DFT results

## orthorhombic BaMnO(BO3) (Pnma, no. 62)
r2SCAN+U results
electron density of states mass: 3.1 m_e
effective density of conduction states at 300 K: 1.4e+20 per cm³
distance to the next conduction band of its spin: 0.03 eV
distance to the conduction bottom of the other spin: 1.29 eV
hole mass: 1.7 m_e
hole density of states mass: 1.2 m_e

## rhombohedral Ca2Pd3Bi (R-3m, no. 166)
r2SCAN meta-GGA results
interband ε2 (0.5 eV): 65
interband ε2 (0.75 eV): 50
interband ε2 (1 eV): 42
interband ε2 (1.25 eV): 23
interband ε2 (1.5 eV): 14
interband ε2 (2 eV): 12